Within DFT-HSE06, SrCF(010) (space group C2/m, #12) (4.1 Å film) is found to have a surface formation energy of 0.55 J/m^2.

strontium orthogermanate(010) (space group Fddd, #70) (7.8 Å film) was studied in DFT-HSE06, where its electron affinity equals 2.42 eV.

The (100) surface of Ru6Pt (space group C2/m) (8.8 Å film) was studied in DFT-PBEsol, where its D(E) averaged from about 0.2 eV below to about 0.2 eV above EF equals 1.289 states/eV per atom.

Within DFT-r2SCAN, intermetallic TiRuFeAl (space group F-43m, #216) is found to have a largest local spin magnetic moment μ_spin of 1.497 μB.